r²SCAN shifted to the HSE06 gap predicts that BaGa2TiO6 (C2/c) has a refractive index n (λ → ∞) of 1.81, a high-frequency dielectric constant of 3.27, a real refractive index (589 nm) of 1.84, a birefringence in the long-wavelength limit of 0.097, a birefringence value (Δn) at λ = 589 nm of 0.103 and an Abbe value of 37.
r2SCAN predicts that Cu1 Mg1 Ni2 (I4/mmm, tetragonal) has an absorptive part of the interband relative permittivity at 0.5 eV of 52, an absorptive part of the interband relative permittivity at 0.75 eV of 34, an absorptive part of the interband relative permittivity at 1 eV of 25, an absorptive part of the interband relative permittivity at 1.25 eV of 21, an absorptive part of the interband relative permittivity at 1.5 eV of 22 and an absorptive part of the interband relative permittivity at 2 eV of 15.
r²SCAN+rVV10 predicts that C₆H₄N₄O₂Zn (P2₁2₁2₁, orthorhombic) has a me* (DOS) of 8.4 m₀, a CB effective density of states at 300 K of 6.1e+20 cm⁻³, a ΔE to next CB of 0.00 eV, an effective mass of holes of 10 m₀, a hole density-of-states effective mass of 8.2 m₀ and an effective density of states in the valence band at 300 K of 5.9e+20 cm⁻³.
r2SCAN predicts that Al4 Pd4 Pt5 (I4/m, tetragonal) has a color coordinate L* of 82, an a* of 0.00, a b* coordinate in CIELAB colour space of 4 and a CIELAB chroma C* of 4.